Computed values

| crystal | space group | method | remark | ΔE_mix vs. Fm3̄m Fr₂RbBiF₆ and Fm3̄m Fr₂RbBiH₆ [meV atom⁻¹] |
|---|---|---|---|---|
| Fr₂RbBiH₃F₃ | Fmm2 | HSE06 | doubtful: the cell and its end members may not have kept one structure | 7.958 |
| Fr₂RbBiH₂F₄ | I4/mmm | HSE06 | doubtful: the cell and its end members may not have kept one structure | 31.16 |